Calculated properties

| formula | symmetry | system | theory | adsorption energy of H by r2SCAN [eV] |
|---|---|---|---|---|
| Al4CoMg(010) | #63 | slab: large | r2SCAN meta-GGA | -0.29 |